1. BiSbTe<sub>3</sub>, 2D form: HSEsol (remark: doubtful) E<sub>vac</sub> − E<sub>CBM</sub> 4.34 eV
2. Bi<sub>2</sub>Te<sub>3</sub>, 2D form, strained -1% along both in-plane axes: r2SCAN E<sub>vac</sub> − E<sub>CBM</sub> 4.07 eV
3. CdI<sub>2</sub>, 2D form: LDA E<sub>vac</sub> − E<sub>CBM</sub> 4.01 eV
4. Sn<sub>4</sub>S<sub>5</sub>Se<sub>3</sub>, 2D form: PBEsol+D3 (remark: doubtful) E<sub>vac</sub> − E<sub>CBM</sub> 5.25 eV
5. BiSb<sub>3</sub>Te<sub>6</sub>, 2D form: PBE E<sub>vac</sub> − E<sub>CBM</sub> 4.24 eV
6. Mo<sub>2</sub>SSe<sub>3</sub>, 2D form, strained -0.8% along both in-plane axes: LDA (remark: doubtful) E<sub>vac</sub> − E<sub>CBM</sub> 4.29 eV
7. Ge<sub>2</sub>SeTe, 2D form, strained +1% along both in-plane axes: r2SCAN E<sub>vac</sub> − E<sub>CBM</sub> 3.61 eV
8. BiSbIBr5, sheet: PBE (remark: doubtful) E<sub>vac</sub> − E<sub>CBM</sub> 4.33 eV
9. PbSnBr4, sheet: SCAN E<sub>vac</sub> − E<sub>CBM</sub> 4.34 eV
10. BiInS3, sheet: PBEsol (remark: doubtful) E<sub>vac</sub> − E<sub>CBM</sub> 4.78 eV
11. Mo<sub>2</sub>SeS<sub>3</sub>, 2D form: PW91 E<sub>vac</sub> − E<sub>CBM</sub> 4.24 eV
12. HfPtS<sub>4</sub>, 2D form: PBE E<sub>vac</sub> − E<sub>CBM</sub> 5.18 eV
13. PtS<sub>2</sub>, 2D form, in the PtSe<sub>2</sub> lattice: PBE E<sub>vac</sub> − E<sub>CBM</sub> 4.83 eV
14. ZnAl2Se4, sheet: PBE E<sub>vac</sub> − E<sub>CBM</sub> 3.69 eV
15. WTe<sub>2</sub>, 2D form, strained -0.8% along both in-plane axes: PBEsol E<sub>vac</sub> − E<sub>CBM</sub> 3.48 eV
16. NiBr2, sheet, +2% uniaxial strain in its plane, at right angles to a shortest lattice vector, other dimensions held: PBEsol E<sub>vac</sub> − E<sub>CBM</sub> 5.23 eV
17. SnSb<sub>2</sub>S<sub>2</sub>Te<sub>2</sub>, 2D form, strained -0.5% along both in-plane axes: r²SCAN+rVV10 (remark: doubtful) E<sub>vac</sub> − E<sub>CBM</sub> 4.04 eV
18. In3Al2GaS6, sheet: HSE06@PBE (remark: doubtful) E<sub>vac</sub> − E<sub>CBM</sub> 4.30 eV
19. W<sub>3</sub>MoS<sub>8</sub>, 2D form: HSE06@PBE E<sub>vac</sub> − E<sub>CBM</sub> 3.54 eV
20. AgNbCl<sub>6</sub>, 2D form: HSE06@PBE E<sub>vac</sub> − E<sub>CBM</sub> 4.67 eV
21. ZrSnS<sub>4</sub>, 2D form: PBE E<sub>vac</sub> − E<sub>CBM</sub> 6.28 eV
22. In<sub>6</sub>TeS<sub>2</sub>Se<sub>3</sub>, 2D form: LAK (remark: doubtful) E<sub>vac</sub> − E<sub>CBM</sub> 4.01 eV
23. TiPt<sub>2</sub>S<sub>2</sub>Se<sub>4</sub>, 2D form, uniaxial strain of -2% parallel to the shortest primitive vector: LDA (remark: doubtful) E<sub>vac</sub> − E<sub>CBM</sub> 5.19 eV
24. BiSbSe<sub>3</sub>, 2D form, uniaxial strain of -1% parallel to the shortest primitive vector: HSE06@PBE (remark: doubtful) E<sub>vac</sub> − E<sub>CBM</sub> 4.82 eV
25. CrPSe<sub>4</sub>, 2D form, strained +1.2% along both in-plane axes: PBEsol E<sub>vac</sub> − E<sub>CBM</sub> 5.14 eV
26. PtSSe, sheet, -1.5% biaxial strain in its plane: r2SCAN E<sub>vac</sub> − E<sub>CBM</sub> 4.40 eV
27. In<sub>6</sub>Te<sub>3</sub>SeS<sub>2</sub>, 2D form: LDA (remark: doubtful) E<sub>vac</sub> − E<sub>CBM</sub> 4.56 eV
28. WSSe, 2D form: PBE (remark: doubtful) E<sub>vac</sub> − E<sub>CBM</sub> 3.36 eV
29. CdBr<sub>2</sub>, 2D form, strained -0.75% along both in-plane axes: PBE E<sub>vac</sub> − E<sub>CBM</sub> 4.00 eV
30. As<sub>2</sub>S<sub>3</sub>, 2D form, in-plane uniaxial ε = -1%, ⊥ shortest lattice translation: SCAN E<sub>vac</sub> − E<sub>CBM</sub> 3.78 eV
31. TaNbSe<sub>2</sub>S<sub>2</sub>I<sub>4</sub>, 2D form, in-plane uniaxial ε = +1.5%, ⊥ shortest lattice translation: PBEsol E<sub>vac</sub> − E<sub>CBM</sub> 3.74 eV
32. GeSb<sub>2</sub>Se<sub>4</sub>, 2D form: LDA (remark: doubtful) E<sub>vac</sub> − E<sub>CBM</sub> 4.80 eV